Cd$_3$HgSe$_4$ [R3m, #160]
functional: r2SCAN meta-GGA
remark: without LO-TO splitting
highest zone-center phonon: 193 cm⁻¹